Simulation summary

Formula & Case & Theory & Remark & Result \\
\hline
non-crystalline SiO$_{2}$ with 4.1 surface OH groups per square nanometer & reaction [C2H3O2]* + AlMe3 → Me* + [C2H3O2]AlMe2 (AlMe3 = trimethylaluminium) at a full inhibitor layer of acetic acid (bound by AcOH + OH* → C2H3O2* + H2O; 3.4 per nm²), less one molecule per cell,, 1.45 nm² supercell, gas pressure 10 Pa & transition-state theory on rev-vdW-DF2//r2SCAN+rVV10 & not checked against measurements; from a constrained structure, not a true saddle; one patch of a glass that a learned potential made; the slab has a lower form; with estimated vibrations & lg(r$_{net}$ / s⁻¹) per site, competing pathways excluded, T = 150 °C -3.4; lg(r$_{net}$ / s⁻¹) per site, competing pathways excluded, T = 250 °C -3.0; lg(r$_{net}$ / s⁻¹) per site, competing pathways excluded, T = 350 °C -2.7 \\
clean tungsten (110) surface & reaction [C5H4N]* + Hf(NEtMe)4 → NEtMe* + [C5H4N]Hf(NEtMe)3* (Hf(NEtMe)4 = tetrakis(ethylmethylamido)hafnium) at a full inhibitor layer of pyridine (bound by pyridine → C5H4N* + ½ H2; 4.7 per nm²), 1.48 nm² supercell, gas pressure 10 Pa & transition-state theory on r2SCAN+rVV10 & not checked against measurements; a structure isn't fully relaxed; from a constrained structure, not a true saddle; the final products' energy is unknown; with estimated vibrations & lg(r$_{net}$ / s⁻¹) per site, competing pathways excluded, T = 150 °C -70.3; lg(r$_{net}$ / s⁻¹) per site, competing pathways excluded, T = 250 °C -58.3; lg(r$_{net}$ / s⁻¹) per site, competing pathways excluded, T = 350 °C -50.1 \\
amorphous Al2O3 with 7.2 OH per nm² & reaction C8H17S* + H* → OctSH at a full inhibitor layer of 1-octanethiol (bound by OctSH + OH* → C8H17S* + H2O; 4.5 per nm²), 1.11 nm² cell & transition-state theory on optB88-vdW//r2SCAN+rVV10 & r2SCAN+rVV10 missed its lab check on layers' densities and losses; one patch of a glass that a learned potential made; the loss may only thin the layer; the saddle may be that of another motion; the slab has a lower form & lg(r$_{net}$ / s⁻¹) per site, competing pathways excluded, T = 150 °C -4.3; lg(r$_{net}$ / s⁻¹) per site, competing pathways excluded, T = 250 °C 0.5; lg(r$_{net}$ / s⁻¹) per site, competing pathways excluded, T = 350 °C 3.7; lg(r$_{net}$ / s⁻¹) per site, competing pathways excluded, T = 450 °C 5.7 \\
H/Si(110) (1 H on each first-layer Si) & reaction Si-H* + PH3 → Si-PH2* + H2, 1.25 nm² supercell, gas pressure 10 Pa & transition-state theory on HSE06-D3(BJ)//r2SCAN+rVV10 & r2SCAN+rVV10 missed its lab check on sticking probabilities; with estimated vibrations & lg(r$_{net}$ / s⁻¹) per site, competing pathways excluded, T = 150 °C -21.1; lg(r$_{net}$ / s⁻¹) per site, competing pathways excluded, T = 250 °C -16.7; lg(r$_{net}$ / s⁻¹) per site, competing pathways excluded, T = 350 °C -13.7; lg(r$_{net}$ / s⁻¹) per site, competing pathways excluded, T = 450 °C -11.5 \\
clean copper (111) surface & reaction SiMe2(tBu)(NMe2) → SiMe2(tBu)* + NMe2* (SiMe2(tBu)(NMe2) = (tert-butyl)(dimethylamino)dimethylsilane), 0.88 nm² supercell, gas pressure 10 Pa & transition-state theory on r2SCAN+rVV10 & this method missed its lab check on sticking probabilities; the product can fall back, so it assumes a further step that takes 1 s; with estimated vibrations & lg(r$_{net}$ / s⁻¹) per site, competing pathways excluded, T = 150 °C -15.2; lg(r$_{net}$ / s⁻¹) per site, competing pathways excluded, T = 250 °C -12.6; lg(r$_{net}$ / s⁻¹) per site, competing pathways excluded, T = 350 °C -10.9; lg(r$_{net}$ / s⁻¹) per site, competing pathways excluded, T = 450 °C -10.9 \\
(0001) face of ruthenium with atomic oxygen adsorbed in one of every four hcp hollows (2×2 periodicity) & reaction Hf(NEtMe)4 → C12H31HfN4* + H* (by C-H scission, on the surface's metal atoms; Hf(NEtMe)4 = tetrakis(ethylmethylamido)hafnium), 1.01 nm² supercell, gas pressure 10 Pa & transition-state theory on r2SCAN+rVV10 & this method missed its lab check on sticking probabilities; assumes that the H is carried off; crowded by its periodic images; with estimated vibrations & lg(r$_{net}$ / s⁻¹) per site, competing pathways excluded, T = 150 °C 4.1; lg(r$_{net}$ / s⁻¹) per site, competing pathways excluded, T = 250 °C 4.1; lg(r$_{net}$ / s⁻¹) per site, competing pathways excluded, T = 350 °C 4.0; lg(r$_{net}$ / s⁻¹) per site, competing pathways excluded, T = 450 °C 4.0 \\
β-Si$_{3}$N$_{4}$(0001) with surface group densities of 6.0 nm⁻² (OH) and 6.0 nm⁻² (NH) & reaction O-[C3H9Si]* + MoO2Cl2 → O-MoOCl2(O[C3H9Si])* at a full inhibitor layer of (dimethylamino)trimethylsilane (bound by SiMe3(NMe2) + H* → SiC3H9* + C2H7N; 2.0 per nm²), less one molecule per cell,, 1.50 nm² supercell, gas pressure 10 Pa & transition-state theory on r2SCAN+rVV10 & not checked against measurements; an unconfirmed saddle; the slab has a lower form; with estimated vibrations & lg(r$_{net}$ / s⁻¹) per site, competing pathways excluded, T = 250 °C -16.5; lg(r$_{net}$ / s⁻¹) per site, competing pathways excluded, T = 400 °C -12.8; lg(r$_{net}$ / s⁻¹) per site, competing pathways excluded, T = 550 °C -10.6 \\
bare TiN(100) surface & reaction [C2H3O2]* + Ru(dmbd)(CO)3 → [C2H3O2]Ru(dmbd)(CO)2* + CO (Ru(dmbd)(CO)3 = tricarbonyl(2,3-dimethylbutadiene)ruthenium) at a full inhibitor layer of acetic acid (bound by AcOH → C2H3O2* + ½ H2; 5.6 per nm²), 1.78 nm² supercell, gas pressure 10 Pa & transition-state theory on r2SCAN+rVV10 & not checked against measurements; from a constrained structure, not a true saddle; its electronic state is in doubt; the final products' energy is unknown; with estimated vibrations & lg(r$_{net}$ / s⁻¹) per site, competing pathways excluded, T = 150 °C -48.6; lg(r$_{net}$ / s⁻¹) per site, competing pathways excluded, T = 250 °C -40.0; lg(r$_{net}$ / s⁻¹) per site, competing pathways excluded, T = 350 °C -34.1 \\
AlN(0001) with every outermost Al atom capped, 75% by NH$_{2}$ and 25% by NH$_{3}$ & reaction N-H* + Hf(NO3)4 → N-Hf(NO3)3* + HNO3, 1.00 nm² supercell, gas pressure 10 Pa & transition-state theory on r2SCAN+rVV10 & this method missed its lab check on sticking probabilities; a higher saddle may lie on the way; an upper limit; the adsorbed molecule has a nearly broken bond; the polar slab has an unscreened field & lg(r$_{net}$ / s⁻¹) per site, competing pathways excluded, T = 150 °C -14.6; lg(r$_{net}$ / s⁻¹) per site, competing pathways excluded, T = 250 °C -12.3; lg(r$_{net}$ / s⁻¹) per site, competing pathways excluded, T = 350 °C -10.7; lg(r$_{net}$ / s⁻¹) per site, competing pathways excluded, T = 450 °C -9.5 \\
clean cobalt (0001) surface & reaction Ru(EtCp)2 → Ru(EtCp)* + EtCp* (Ru(EtCp)2 = bis(ethylcyclopentadienyl)ruthenium) at a full inhibitor layer of butanethiol (bound by BuSH → C4H9S* + ½ H2; 6.1 per nm²), less one molecule per cell,, 1.47 nm² supercell, gas pressure 10 Pa & transition-state theory on rev-vdW-DF2//r2SCAN+rVV10 & not checked against measurements; a structure isn't fully relaxed; a surface atom is drawn up, over an unknown barrier; an inhibitor lifts off the surface, over an unknown barrier; from a constrained structure, not a true saddle; includes a rearrangement of the surface; the final products' energy is unknown; the inhibitors move aside, over an unknown barrier; with estimated vibrations & lg(r$_{net}$ / s⁻¹) per site, competing pathways excluded, T = 150 °C -58.4; lg(r$_{net}$ / s⁻¹) per site, competing pathways excluded, T = 250 °C -47.5; lg(r$_{net}$ / s⁻¹) per site, competing pathways excluded, T = 350 °C -40.0 \\
non-crystalline TiO$_{2}$ with 4.1 surface OH groups per square nanometer & reaction O-H* + Hf(NMe2)4 → O-Hf(NMe2)3* + HNMe2 (Hf(NMe2)4 = tetrakis(dimethylamido)hafnium) at a full inhibitor layer of pyridine (bound by pyridine + H* → C5H6N*; 1.4 per nm²), 1.46 nm² supercell, gas pressure 10 Pa & transition-state theory on optB88-vdW//r2SCAN+rVV10 & not checked against measurements; from a constrained structure, not a true saddle; includes a rearrangement of the surface; one patch of a glass that a learned potential made; the reference layer relaxed to a lower form; with estimated vibrations & lg(r$_{net}$ / s⁻¹) per site, competing pathways excluded, T = 150 °C 4.1; lg(r$_{net}$ / s⁻¹) per site, competing pathways excluded, T = 250 °C 4.1; lg(r$_{net}$ / s⁻¹) per site, competing pathways excluded, T = 350 °C 3.3 \\
clean molybdenum (110) surface & reaction [C4H9S]* + HfCl4 → Cl* + [C4H9S]HfCl3 at a full inhibitor layer of butanethiol (bound by BuSH → C4H9S* + ½ H2; 5.9 per nm²), 1.54 nm² supercell, gas pressure 10 Pa & transition-state theory on rev-vdW-DF2//r2SCAN+rVV10 & not checked against measurements; from a constrained structure, not a true saddle; the top may be a constrained point on the way into the layer; with estimated vibrations & lg(r$_{net}$ / s⁻¹) per site, competing pathways excluded, T = 150 °C -37.6; lg(r$_{net}$ / s⁻¹) per site, competing pathways excluded, T = 250 °C -30.5; lg(r$_{net}$ / s⁻¹) per site, competing pathways excluded, T = 350 °C -25.7 \\
Cu2O(100) with 5.6 bridging OH per nm² (a model of copper's native oxide) & reaction O-H* + Ru(tmm)(CO)3 → O-Ru(CO)3(tmm·H)* (Ru(tmm)(CO)3 = tricarbonyl(trimethylenemethane)ruthenium) at a full inhibitor layer of (dimethylamino)trimethylsilane (bound by SiMe3(NMe2) + H* → SiC3H9* + C2H7N; 2.8 per nm²), 1.43 nm² cell, gas at 10 Pa & transition-state theory on HSE06-D3(BJ)//r2SCAN+rVV10 & not checked against measurements; from a constrained structure, not a true saddle; the final products' energy is unknown; with estimated vibrations & lg(r$_{net}$ / s⁻¹) per site, competing pathways excluded, T = 150 °C -46.7; lg(r$_{net}$ / s⁻¹) per site, competing pathways excluded, T = 250 °C -37.9; lg(r$_{net}$ / s⁻¹) per site, competing pathways excluded, T = 350 °C -31.9 \\
Si$_{0.5}$Ge$_{0.5}$(100)-2×1 surface with one hydrogen atom bonded to each end of every dimer & reaction Si-H* + Si2H6 → Si-SiH2(SiH3)* + H2, 1.22 nm² supercell, gas pressure 10 Pa & transition-state theory on rev-vdW-DF2//r2SCAN+rVV10 & this method missed its lab check on sticking probabilities; one random arrangement of the alloy; other bonds change too; with estimated vibrations & lg(r$_{net}$ / s⁻¹) per site, competing pathways excluded, T = 150 °C -19.0; lg(r$_{net}$ / s⁻¹) per site, competing pathways excluded, T = 250 °C -15.2; lg(r$_{net}$ / s⁻¹) per site, competing pathways excluded, T = 350 °C -12.5; lg(r$_{net}$ / s⁻¹) per site, competing pathways excluded, T = 450 °C -10.6 \\
non-crystalline HfO$_{2}$ with 6.7 surface OH groups per square nanometer & reaction C4H7O2* + H* → nPrCOOH at a full inhibitor layer of butanoic acid (bound by nPrCOOH + OH* → C4H7O2* + H2O; 5.0 per nm²), cell footprint 1.19 nm² & transition-state theory on ωB97M-V//r2SCAN+rVV10 & r2SCAN+rVV10 missed its lab check on layers' densities and losses; one patch of a glass that a learned potential made; the loss may only thin the layer & lg(r$_{net}$ / s⁻¹) per site, competing pathways excluded, T = 150 °C -13.1; lg(r$_{net}$ / s⁻¹) per site, competing pathways excluded, T = 250 °C -6.9; lg(r$_{net}$ / s⁻¹) per site, competing pathways excluded, T = 350 °C -2.7; lg(r$_{net}$ / s⁻¹) per site, competing pathways excluded, T = 450 °C 0.3 \\
amorphous WO3 with 4.1 OH per nm² (a model of tungsten's native oxide) & reaction O-H* + MoCl5 → O-MoCl4* + HCl at a full inhibitor layer of (dimethylamino)trimethylsilane (bound by SiMe3(NMe2) + H* → SiC3H9* + C2H7N; 2.7 per nm²), less one molecule per cell,, 1.46 nm² cell, gas at 10 Pa & transition-state theory on optB88-vdW//r2SCAN+rVV10 & not checked against measurements; a product has no bond to the surface, and might desorb; a surface atom is drawn up, over an unknown barrier; from a constrained structure, not a true saddle; may be too low, as electrons probably enter the slab's coarsely sampled conduction band; one patch of a glass that a learned potential made; with estimated vibrations & lg(r$_{net}$ / s⁻¹) per site, competing pathways excluded, T = 250 °C -5.8; lg(r$_{net}$ / s⁻¹) per site, competing pathways excluded, T = 400 °C -4.6; lg(r$_{net}$ / s⁻¹) per site, competing pathways excluded, T = 550 °C -3.8 \\